DFT results

crystal	symmetry	system	theory	remark	result
surface reaction SiClF2_ads → SiClF_ads + F_ads on NiSi(010) terminated by both Ni and Si atoms (axis convention b < a < c)	-	-	optB88-vdW//rev-vdW-DF2	the same calculation in rev-vdW-DF2 missed its lab check	activation energy from the adsorbed reactant 0.43 eV
alpha-titanium	P6_3/mmc	Va(Ti)–Si(Ti), most stable configuration on the diffusion path	DFT-PBEsol	-	on-site magnetic moment of the solute 0.0 μB; total magnetization change on defect formation 0.0 μB